Calculated properties

DD-r2SCANH run on cesium lead trichloride (I4/mcm), in the CsPbBr3 lattice finished: calculated band-gap energy = 4.41 eV